a wurtzite Al0.67Sc0.33N(0001) thin-film capacitor with its top and bottom Pt(111) electrodes shorted together (8 cation planes thick, ordered alloy with zigzag chains of the rarer cation, fcc Pt strained to fit the film, abrupt single-domain model, with Ti in place of the metal of the electrode's first plane at its top interface) was studied in r2SCAN+rVV10 (remark: not checked against measurements; an electrode reconstructed; such voltages were far off in lab checks, mostly with the wrong sign), where its V_bi at D = 0 (top electron barrier minus bottom) equals -1.25 V.

The etch step *AlF2 + HF(g) → *AlF2-F + H (on 1 O), where F is shared with Al (HF splitting its H-F bond; once the site has reacted with 2 HF) on clean α-Al2O3(0001) surface (1.37 nm² surface cell) was studied in rev-vdW-DF2//r2SCAN+rVV10 (remark: not checked against measurements), where its E(product) − E(separated reactants) equals -3.19 eV.

a perovskite cell of 8 SrTiO3 units with co-substitution of 6 Sr by Ca and 6 Ti by Zr (single quasirandom supercell with P1 symmetry at zero stress) was studied in r2SCAN+rVV10 (remark: not checked against measurements), where its O character of the VBM equals 0.96, its Ti weight at the conduction band minimum (CBM) equals 0.74, its Zr weight at the conduction band minimum (CBM) equals 0.14 and its O weight at the conduction band minimum (CBM) equals 0.10.

Within DFT-r2SCAN, an O atom (bonded to 3 Ga; 2.82 Å from the defect) at an O vacancy with one H 3.9 Å away (charge -1; as H on metal; the missing O was bonded to 2 Ga and 2 Zn; the metals nearest to the vacant site are Ga at 1.4 Å, Ga at 1.7 Å, Ga at 2.1 Å, Ga at 3.0 Å and Ga at 3.6 Å) in Ga-Zn-O in the amorphous phase (Ga:Zn at. ratio 5:1) (remark: such values missed their lab check; a learned potential made the glass; metals trap two of the electrons) is found to have a ¹⁷O quadrupolar coupling constant C_Q of 6.42 MHz and a quadrupolar asymmetry parameter η_Q of 0.76.

A C atom (in C10H26MoN3O; bonded to N and 3 C; one of 2 alike) of the adsorbed product of the step O-Mo(NtBu)2(NMe2)* + H2O → O-Mo(NtBu)(NHtBu)(NMe2)(OH)* (earlier: Mo(NtBu)2(NMe2)2 binds at O-H and loses NMe2 as HNMe2) on α-cristobalite SiO2 (101) with silanol number α_OH = 4.9 nm⁻² (single silanols) (adsorbed at a surface density of 0.61 × 10¹⁴ per cm²) was studied in r2SCAN ΔSCF on r2SCAN+rVV10 geometries (remark: not checked against measurements; the product may have lower forms), where its core-level C 1s binding-energy shift (relative to C bonded to N and 3 C in gaseous Mo(NtBu)2(NMe2)2) equals 0.70 eV, its initial-state part of the C 1s shift (relative to C bonded to N and 3 C in gaseous Mo(NtBu)2(NMe2)2) equals 1.06 eV and its final-state (screening) part of the C 1s shift (relative to C bonded to N and 3 C in gaseous Mo(NtBu)2(NMe2)2) equals -0.36 eV.

RuCl2(CO)3 on Al-terminated RuAl(100) with a preadsorbed C2H5 density of 3.7 × 10¹⁴ cm⁻² (surface cell area 1.07 nm²) was studied in rev-vdW-DF2 (remark: the layer rearranges into a higher form than its reference, and a lower one may exist), where its shortest adsorbate-to-substrate Ru–Al bond distance equals 2.89 Å, its shortest adsorbate-to-substrate O–Al bond distance equals 2.02 Å, its shortest adsorbate-to-substrate Cl–Al bond distance equals 2.30 Å, its maximum Ru–C bond distance in the adsorbate equals 1.94 Å, its maximum C–O bond distance in the adsorbate equals 1.21 Å and its maximum Ru–Cl bond distance in the adsorbate equals 2.53 Å.

Within DFT-r2SCAN, an In atom (bonded to 6 O; 3.15 Å from the defect) at interstitial H (charge -1; as H on metal; nearest metals In at 1.8 Å, In at 1.9 Å, In at 3.1 Å, In at 3.3 Å and Ga at 3.4 Å) in amorphous phase of In-Ga-Zn-O with 3:1:1 cation stoichiometry (remark: such values missed their lab check, which had only other elements; a learned potential made the glass; usually not the lowest form at this charge) is found to have a C_Q(¹¹⁵In) of -246 MHz and a quadrupolar asymmetry parameter η_Q of 0.87.

SiH2I on Si-terminated tetragonal WSi2(112) with 8.0 preadsorbed Cl atoms per nm² (surface cell area 1.24 nm²) was studied in rev-vdW-DF2 (remark: the surface itself rearranges; the layer rearranges into a higher form than its reference, and a lower one may exist; the layer has a lower arrangement that the search missed; may include a further rebuilding of the surface), where its net charge of the adsorbed species by Bader analysis equals 0.13 e, its Δφ on adsorption equals -0.21 eV and its highest-frequency harmonic mode of the adsorbate equals 2164 cm-1.

Within DD-RSH-CAM, the nickel interstitial (Ni_i) in AsIn4P3 (space group No. 215) (alloy with an ordered atomic arrangement) (remark: a lower state may be missing; less sure for a partly filled d or f shell; this method missed its lab check) is found to have a trap level E_t − E_v (+1/+2) of 0.69 eV and a trap depth E_c − E_t (+1/+2) of 0.48 eV.

The recoil ejection of MoCl5 from the surface of chlorine-modified monolayer MoS2 with 8.6 Cl per nm² (individual trajectory after a 1.24 eV surface-normal kick toward the vacuum on MoCl5 as a whole, linked to the slab by 1 Mo–S bond, its Mo located 1.66 Å below the uppermost atom, 1.40 nm² cell at 0 K) was studied in r2SCAN molecular dynamics, where its ΔE_pot(t = 58.47 fs) equals 0.33 eV, its ΔE_pot(t = 139.15 fs) equals 0.65 eV, its ΔE_pot(t = 253.81 fs) equals 0.82 eV, its ΔE_pot(t = 385.46 fs) equals 0.78 eV, its ΔE_pot(t = 529.84 fs) equals 0.80 eV and its ΔE_pot(t = 665.73 fs) equals 0.76 eV.

Within rev-vdW-DF2//r2SCAN+rVV10, the ligand transfer Cl* + Hacac → acac* + HCl, which hands acac to a top Zn atom (originally bonded to 4 Cl) on δ-ZnCl2(100) (1.82 nm² cell) (remark: r2SCAN+rVV10 missed its lab check on barriers; a lower path may exist; the product has a lower form) is found to have an E_a,overall (largest rise from any state to a later one, incl. desorption) of 1.52 eV.

the aqueous cleavage of the Si-O bond of Si(OSiH3)2(OH)-OH (a cluster model of SiO2) by H3PO4 with H3O⁺ (3 further explicit waters, etchant at 1 mol/L, its parts already together, associative path) was studied in ωB97M-V/SMD//B3LYP-D4 (remark: this method missed its lab check), where its Gibbs energy of activation at 25 °C taken as the largest increase from the reactants or any preceding minimum equals 68.7 kJ/mol and its log10(k_Eyring/s⁻¹) per bond at 25 °C with 1 mol/L pre-associated etchant equals 0.8.

Within LAK on r2SCAN geometries, an O atom (bonded to 3 Ga; 2.63 Å from the defect) at an O vacancy holding one H (charge -1; as H on metal; the missing O was bonded to 2 Ga and 1 Zn; nearest metals Ga at 1.6 Å, Zn at 1.7 Å, Ga at 1.9 Å, Ga at 2.9 Å and Zn at 3.4 Å) in amorphous phase of In-Ga-Zn-O with 1:3:2 cation stoichiometry (remark: such values missed their lab check; a learned potential made the glass; it may ionize in a larger cell; metals trap two of the electrons, and in HSE06 such forms are almost never as stable as charge +1) is found to have a ¹⁷O quadrupolar coupling constant C_Q of 4.86 MHz.

Si–N bond cleavage in the silicon nitride cluster model Si(NH2)(OH)2-NH2 by F⁻ with NH4⁺ in aqueous solution (explicit solvation by 3 extra waters, 1 molar etchant in preassociated form, associative channel) was studied in DLPNO-CCSD(T)/CBS//B3LYP-D4 plus ωB97M-V/SMD solvation (remark: this method missed its lab check; ωB97M-V's Si-N barriers are far below those from measured etch rates), where its Gibbs energy of activation at 25 °C taken as the largest increase from the reactants or any preceding minimum equals 46.1 kJ/mol and its log10(k_Eyring/s⁻¹) per bond at 25 °C with 1 mol/L pre-associated etchant equals 4.7.

Within optB88-vdW//rev-vdW-DF2, the dissociation of adsorbed CoCl2 into adsorbed CoCl and adsorbed Cl on the Si-terminated (111) surface of CoSi2 precovered with 9.0 Cl per nm² (surface cell area 1.12 nm²) (remark: this method puts whole depositions too far uphill; the surface itself rearranges; the layer rearranges into a higher form than its reference, and a lower one may exist; an adsorbed state may be short-lived; may include a further rebuilding of the surface) is found to have a Δ_rE for separately adsorbed species of -0.02 eV.

Within LDA on r2SCAN+rVV10 geometries, an orthorhombic (Pca2_1) ZrO2(001) ferroelectric capacitor with Mo(110) electrodes at zero bias (8 cation planes thick, bcc Mo strained to fit the film, abrupt single-domain model, polarization counted from cubic fluorite, with 1/2 O added for each outermost cation at its top interface, polarized toward the top interface) (remark: not checked against measurements) is found to have an internal electric field along the film normal (positive along the polarization) of -0.1 MV/cm.